We ran PBE0-D3(BJ)//ωB97X-D3(BJ) on the gas-phase dissociation HfCp2(OH) → HfCp(OH) + Cp (remark: not checked against measurements) and found that its bond dissociation energy at 0 K is 4.37 eV.

When the transition structure for formation of MoH(O)2Br and SiHBrCl2 via gas-phase ligand exchange of MoO2Br2 with SiH2Cl2 (singlet-state reaction) is calculated with ωB97X-D3(BJ), the Mo-Br distance (breaking bond) is 2.59 Å, the Mo-Br Mayer bond order (breaking bond) is 0.65, the Si-H distance (breaking bond) is 1.61 Å, the Si-H Mayer bond order (breaking bond) is 0.48, the Mo-H distance (forming bond) is 1.82 Å and the Mo-H Mayer bond order (forming bond) is 0.40.

We ran r²SCAN on a Si dangling bond (backed by two Si and one Ge, a centre of the Pb family) near the interface of SiO2 on Si0.75Ge0.25(001) strained to the silicon lattice (0.9 Å into the Si0.75Ge0.25 from interface 1, total charge 0, reaction: Si-H + H2O → Si-OH + H2) (remark: one path at one site in one model; an end point may not be fully relaxed; the reactants have a lower arrangement; not checked against measurements) and found that its energy of the initial state relative to the neutral passivated site alone and H2O in the gas is -0.01 eV.

We ran ωB97M-V//ωB97X-D3(BJ) on the gas-phase dissociation SiH2(NSi2H6)⁺ → SiH2 + NSi2H6⁺ (rearranged) (remark: not checked against measurements) and found that its dissociation energy at 0 K is 2.83 eV.

We ran HSE on Ga2Pd2La (P4/nmm, No. 129) (after r2SCAN structural relaxation) (remark: a lower, magnetic state may exist) and found that its mean Fermi velocity is 5.95 ×10⁵ m/s.

When the gas-phase ion-pair formation e⁻ + SiCl2(NMe2) → SiCl(NMe2)⁺ + Cl⁻ + e⁻ is calculated with r2SCAN-D4//ωB97X-D3(BJ) (remark: not checked against measurements), the thermochemical threshold energy at 0 K is 7.70 eV.

We ran a collision-limit estimate on ωB97M(2)//PBE0-D3(BJ) on the gas-phase reaction GeH3Me → GeH3 + Me (remark: not checked against measurements) and found that its log10 of an upper bound on the high-pressure rate constant in s⁻¹ (200 °C) is -18.6, its log10 of an upper bound on the high-pressure rate constant in s⁻¹ (300 °C) is -12.2 and its log10 of an upper bound on the high-pressure rate constant in s⁻¹ (400 °C) is -7.7.

When an O atom (bonded to 1 In and 2 Ga; 2.82 Å from the defect) at an O vacancy holding one H (charge +1; as H on metal; the missing O was bonded to 3 In and 1 Zn; nearest metals In at 2.1 Å, In at 2.1 Å, In at 2.5 Å, Zn at 2.7 Å and Ga at 3.1 Å) in a-InGaZnO4 cooled at a rate of 3 × 10¹² K/s is calculated with r²SCAN (remark: such values missed their lab check; a learned potential made the glass), the quadrupole coupling C_Q of ¹⁷O is 5.70 MHz and the field-gradient asymmetry η is 0.65.

When [VOF2(H2O)3](aq) + F⁻(aq) ⇌ [VOF3(H2O)]⁻(aq) + 2 H2O is calculated with LC-ωPBE-D3(BJ)/SMD//B3LYP-D4 with no outer waters (remark: the same calculation in ωB97M-V/SMD missed its lab check; the method's mean absolute error on like measurements is 8.8 log units), the log10 of the binding constant at 25 °C is 17.5.

When a parallel bilayer of MoSe2 on WSe2 midway between AbA BcB and AbA CaC stacking (bottom-up stacking notation, uppercase anions, strained into a commensurate 1×1 cell, clamped-ion calculation with symmetric dual-gate doping and 300 K carriers) is calculated with r2SCAN+rVV10 (remark: not checked against measurements), the electronic free energy relative to AbA BcB stacking with 3×10¹³ electrons per cm² is 14.72 meV per unit cell.

When a H_i-O_C pair in 4H-SiC (P63mc, No. 186) (4H host, S = 1/2 center on the quasi-cubic carbon lattice site, net charge 0, near-C1 geometry) is calculated with PBEsol on HSE06 geometries (remark: this charge is never the stable one), the net spin on all the C atoms is 0.23 electrons, the net spin on all the H atoms is 0.07 electrons, the net spin on all the O atoms is 0.05 electrons and the net spin on all the Si atoms is 0.65 electrons.

We ran ωB97M-V//r2SCAN+rVV10 on the reaction Ga* + 3 F* + 2 Al(CH3)3(g) → Ga vacancy + GaF(CH3)2(g) + 2 AlF(CH3)2(g) at a top Ga atom (originally bonded to 3 F and 2 O) on fluorinated β-Ga2O3(010), with 11.6 F per nm² (1.37 nm² cell) (remark: r2SCAN+rVV10 missed its lab check on which materials etch; the surface is metastable, as it has a lower form) and found that its overall reaction energy per atom removed is 2.16 eV.

We ran r2SCAN+rVV10 on the reaction ZrBr2* + F* + HBr(g) → ZrBr3* + HF(g) at a top Zr atom (originally bonded to already come out onto the surface, 6.4 Å from its site, and has 6 F) on fluorinated monoclinic ZrO2(-111), with 18.0 F per nm² (in a rebuilt form of the surface, 1.33 nm² cell) (remark: not checked against measurements; a state may be metastable; the surface has many rebuilt forms, and lower ones may exist; the surface is metastable, as it has a lower form) and found that its reaction energy of the ligand's uptake is 0.24 eV.

We ran r²SCAN on the asymmetric 64° grain boundary (-2 1 -15)/(6 -3 5) in D022 Al3Ti and found that its radius of the largest interstitial hole, to the nearest nucleus is 2.26 Å.

When the post-reaction complex for the gas-phase ligand metathesis InF3 + Al(CH3)3 → In(CH3)F2 + Al(CH3)2F (2S+1 = 1) is calculated with ωB97X-D3(BJ), the Al-F distance (bond that the reaction forms) is 1.82 Å and the Al-F Mayer bond order (bond that the reaction forms) is 0.63.

When SiCl2* → SiCl* + Cl* on the Si-terminated tetragonal WSi2(112) surface is calculated with optB88-vdW//rev-vdW-DF2 (remark: the same calculation in rev-vdW-DF2 missed its lab check), the activation barrier from the adsorbed reactant is 0.33 eV and the energy of the transition state relative to the gas-phase reactant is -1.85 eV.

We ran PBEsol on HSE06 geometries on P_i in GaP (charge 0, spin 1/2, about Cs symmetry, nucleus: P with 1 P at 2.10 Å and 3 Ga at 2.31 to 2.41 Å, 2.1 Å from the atom with the most spin) (remark: the isotropic part lacks core polarization; in a test radical the isotropic part was over 25% off the all-electron value) and found that its isotropic ³¹P hyperfine coupling a is 13.2 MHz and its axial ³¹P hyperfine coupling b (A∥ = a + 2b) is 49.3 MHz.

We ran PBE0-D3(BJ)//ωB97X-D3(BJ) on gas-phase SiH⁺ production via e⁻ + SiH(OSiH3) → SiH⁺ + SiH3O + 2e⁻ (remark: not checked against measurements) and found that its thermochemical threshold energy at 0 K is 13.15 eV.

We ran r²SCAN on Au_Mo in MoSi2 (I4/mmm, No. 139) (remark: not checked against measurements; may not be converged with the cell's size) and found that its solution energy (against bulk Au and bulk Mo) is 4.30 eV.

We ran CCSD(T)//ωB97X-D3(BJ) on the gas-phase dissociation BH3(SMe2) → BH2(SMe2) + H (remark: not checked against measurements) and found that its bond dissociation energy at 0 K is 4.03 eV.

We ran transition-state theory on r2SCAN+rVV10 on the reaction O-H* + MoO2Cl2 → O-MoO2Cl* + HCl at a full inhibitor layer of tris(dimethylamino)(methyl)silane (bound by SiMe(NMe2)3 + H* → SiC5H15N2* + C2H7N; 1.4 per nm²), less one molecule per cell, on amorphous SiO2 surface with an OH density of 4.1 nm⁻² (1.45 nm² surface unit cell, gas-phase pressure of 10 Pa) (remark: not checked against measurements; one patch of a glass that a learned potential made; the slab has a lower form; with estimated vibrations) and found that its log10 of the net rate per site in s⁻¹, ignoring competing reactions (250 °C) is 0.8, its log10 of the net rate per site in s⁻¹, ignoring competing reactions (400 °C) is 0.4 and its log10 of the net rate per site in s⁻¹, ignoring competing reactions (550 °C) is 0.1.

When the reaction Cu(cod)* → Cu(cyclo[CH2CH2CHCHCH2CHCHCH])* + H* on Al-terminated θ-CuAl2(001) (cod: 1,5-cyclooctadiene) is calculated with harmonic transition-state theory on r2SCAN+rVV10//rev-vdW-DF2 (remark: the same calculation in rev-vdW-DF2 missed its lab check on barriers; the barrier may be too low, as DFT didn't follow the whole path), the log10 of the forward rate constant in s⁻¹ (200 °C) is -1.2, the log10 of the forward rate constant in s⁻¹ (300 °C) is 1.5, the log10 of the forward rate constant in s⁻¹ (400 °C) is 3.4 and the log10 of the backward rate constant in s⁻¹ (300 °C, per site at unit coverages) is 2.7.

We ran r2SCAN+rVV10 on an unsupported 8-cation-layer (100) slab cleaved from ferroelectric o-HfO2 (Pca21) (c as the polar axis, lateral cell dimensions optimized, areas of the unrelaxed slab, no adsorbates) (remark: not checked against measurements) and found that its surface energy (mean of both faces) is 1.83 J/m2, its energy relative to the bulk monoclinic (P21/c) phase is 404.7 meV per cation, its energy of the crystal that it was cut from relative to the bulk monoclinic (P21/c) phase is 44.8 meV per cation and its magnitude of the difference between its faces' vacuum levels is 0.00 eV.

When an O atom (neighbours Zn at 1.93 Å (which has 4 O), Ga at 1.96 Å (4 O), Zn at 2.04 Å (4 O), Zn at 2.19 Å (5 O); 3.26 Å from the defect) at an O vacancy (charge +1; the missing O was bonded to 1 Ga and 2 Zn; nearest metals Zn at 1.5 Å, Ga at 2.0 Å, Zn at 2.8 Å, Ga at 3.0 Å and Zn at 3.1 Å) in amorphous Ga-Zn oxide (Ga:Zn = 2:1) is calculated with LAK on r2SCAN geometries (remark: not checked against measurements; a learned potential made the glass; this form is never the stable one in HSE06), the isotropic ¹⁷O hyperfine coupling is -35.2 MHz, the principal ¹⁷O hyperfine value (smallest in size) is -24.6 MHz, the principal ¹⁷O hyperfine value (middle in size) is -24.7 MHz and the principal ¹⁷O hyperfine value (largest in size) is -56.4 MHz.

When rocksalt MgO with 8 Mg replaced by Be in a supercell of 16 formula units (energetically preferred among sampled configurations, mechanically free, P1 structure) is calculated with r2SCAN+rVV10 (remark: not checked against measurements; the rock-salt cell is probably only metastable; the rock-salt cell is far from its ideal form), the effective coordination number of Mg is 5.2, the largest displacement of Mg from its ideal site is 0.72 Å and the largest displacement of O from its ideal site is 0.92 Å.

When the gas-phase ion-pair formation e⁻ + LaHEt2 → LaHEt⁺ + C2H5⁻ + e⁻ is calculated with r2SCAN-D4//ωB97X-D3(BJ) (remark: not checked against measurements), the thermochemical threshold energy at 0 K is 8.02 eV.

We ran PW6B95-D3(BJ)//ωB97X-D3(BJ) (ωB97X-V for some structures) on the gas-phase silylation Ru(C2H5)Cp(CO)2 + SiH4 → Ru(C2H5)(SiH3)(CO)2 + CpH (remark: not checked against measurements) and found that its reaction enthalpy at 298 K is 135.5 kJ/mol.

When the gas-phase reaction [In(vinyl)Cl2]2 → 2 In(vinyl)Cl2 is calculated with PBE0-D3(BJ) (remark: not checked against measurements), the dissociation enthalpy at 298 K is 122.1 kJ/mol and the reaction entropy at 298 K and 1 bar is 177 J/(mol K).

We ran PBEsol on HSE06 geometries on Si on Al's site next to a vacancy of Al in α-Al2O3 (R-3c) (charge +1, spin 3/2, about C3 symmetry, nucleus: Al with 6 O at 1.80 to 2.07 Å, 1.94 Å from the atom with the most spin, mean of 3 alike) (remark: the ground state is unsure; the isotropic part lacks core polarization) and found that its isotropic ²⁷Al hyperfine coupling a is -5.26 MHz and its axial ²⁷Al hyperfine coupling b (A∥ = a + 2b) is 0.34 MHz.

When the asymmetric 60° grain boundary (0 -1 3)/(3 -2 3) in D023 Al3Zr is calculated with GGA-PBEsol (remark: not checked against measurements), the grain boundary energy is 1.11 J/m².

We ran CCSD(T)//PBE0-D3(BJ) on the gas-phase reaction Ba(iPrCp)2 → Ba(iPrCp) + iPrCp (remark: not checked against measurements) and found that its bond dissociation enthalpy at 298 K is 370.1 kJ/mol.

When the bond-breaking step that turns adsorbed CH3O into adsorbed CH3 plus oxygen adatom on Al/Ni-terminated NiAl(110) is calculated with RPBE//rev-vdW-DF2, the activation barrier from the adsorbed reactant is 1.50 eV.